Task: estimate the r²SCAN with HSE06 band edges result for O vacancy in Ba2LaSbO6 (space group R-3) (in the growth that favours it most) (remark: further charges may be stable).
Answer: ΔHf (EF = E_VBM + Eg/2) 1.49 eV